Calculations on SrCaAg2 (P4/mmm) with PET-MAD-S 1.6 (machine-learned potential) yield a G_Hill of 15.72 GPa, a Young's modulus (Voigt–Reuss–Hill average) of 41.47 GPa, a single-crystal elastic constant C11 of 54.06 GPa, a single-crystal elastic constant C12 of 29.21 GPa, a single-crystal elastic constant C13 of 29.59 GPa and a single-crystal elastic constant C33 of 60.36 GPa.
With r²SCAN, we obtain for a (10-10) slab of ScPdP (P-62m) (t_film = 5.7 Å) a density of states within about 0.2 eV of the Fermi energy of 0.466 states/eV per atom.
Calculations on a (101) slab of Ti4CoGe3 (I4/mcm) (t_film = 6.6 Å) with HISS yield a calculated energy band gap of 0.00 eV.
With TM, we obtain for TaW4S9Te (R3m) a density of states within about 0.4 eV of the Fermi energy of 0.165 states/eV per atom.
Calculations on nickel at the palladium position (NiPd) in SrPdPt2O6 (Cmmm) (1-in-4 replacement) with r²SCAN yield an energy of substitution of -0.39 eV.
With r²SCAN+D3(BJ), we obtain for a neutral lithium interstitial (Li_i) in In3Ga5Se6S2 (P3m1) (48-atom supercell, referenced to the pure elements) an E_form of -0.44 eV.
Calculations on a (100) slab of beta-WB (Cmcm) (t_film = 7.9 Å) with HSE06 yield a density of states within about 0.2 eV of the Fermi energy of 0.318 states/eV per atom.
With revTPSS, we obtain for nitrogen at the oxygen position (NO) in Ag5Pb2O6 (P-31m) (1-in-12 replacement) a density of states within about 0.4 eV of the Fermi energy of 0.089 states/eV per atom.
Calculations on MnPtFe10 (P1) with r²SCAN (remark: doubtful: it includes the strain energy of another functional's geometry) yield an E_form of 0.38 eV atom⁻¹.
With PBEsol+DMFT, we obtain for a (10-10) slab of NbCrP (P-62m) (t_film = 22.1 Å) a max. long-lived d moment (PM state) of 0.955 Bohr magnetons, a maximum short-time (τ = 0) d-shell moment of 2.262 Bohr magnetons and a quasiparticle mass enhancement factor m*/m_b of 1.403.
Calculations on PdAu2Sn4 (C2/m) with HSE12s yield a calculated energy band gap of 0.00 eV.
With r²SCAN, we obtain for Ga substituting for Al in B2 PdAl (Pm-3m) (1 in 16) a density of states within about 0.4 eV of the Fermi energy of 0.322 states/eV per atom.
With HSE06, we obtain for Y2SnTe4 (C2/m) a calculated minimum direct energy gap of 1.512 eV and a m_h* (harmonic average over directions) of 0.527 mₑ.
Calculations on TaPt2Si3 (Pmc21) with MACE-MPA-0 (machine-learned potential) yield a minimum optical phonon frequency ω_min at the Γ point (imaginary modes negative) of 38.11 cm⁻¹.
Calculations on a neutral arsenic vacancy (VAs) (site 4 of 4) in GaAl6As7 (I-4m2) (28 atoms/cell) with HSE06 yield a calculated max. energy gap near E_F of 0.816 eV and a calculated E_gap (HOMO-LUMO) of 0.000 eV.
With r²SCAN+D3(BJ)+SOC, we obtain for HfPdGe (Pnma) a calculated energy band gap of 0.00 eV.
Calculations on Bi substituting for Se in Sc4SeTe5 (C2/m) (1 in 4) with r²SCAN yield a cell length a of 17.86 Å, a length of lattice vector b of 4.081 Å, a c lattice constant of 8.307 Å, an average bond length at the dopant site (6 nearest neighbors) of 2.960 Å and a lattice volume change on a per-atom basis of 1.227 %.
With PBEsol+D3(BJ), we obtain for Au3In3S3Te2Se (Cm) (remark: doubtful: it includes the strain energy of another functional's geometry) an E_form of -0.14 eV atom⁻¹.
With SOGGA, we obtain for Te substituting for Cl (site 2 of 2) in Cs2ZrI3Cl3 (Fmm2) (16.7% Te) (remark: doubtful) a net spin magnetization integrated over the cell of 0.111 Bohr magnetons and a largest local magnetic moment (spin contribution) of 0.038 Bohr magnetons.
Calculations on germanium at the mercury position (GeHg) in stannite-type Cu2HgSnTe4 (1-in-4 replacement) with MS1 (remark: doubtful: it includes the strain energy of another functional's geometry) yield an energy of substitution of 0.98 eV.
With LDA, we obtain for the (100) surface of MgAgZn2 (I-4m2) (6.1 Å film) (remark: doubtful: the cell's symmetry or starting geometry may have kept it from a lower structure) a work function of 4.22 eV.
With r²SCAN, we obtain for Ga substituting for Si (site 2 of 3) in Ru7Ge2Si5 (P4/mmm) (20% Ga) a density of states within about 0.4 eV of the Fermi energy of 0.197 states/eV per atom.
Calculations on Ta2Ru (Fmmm) with HSE06 yield a bulk modulus B of 259 GPa.
Calculations on Pt4Ag (R-3m) with PBEsol yield a density of states within about 0.2 eV of the Fermi energy of 1.369 states/eV per atom.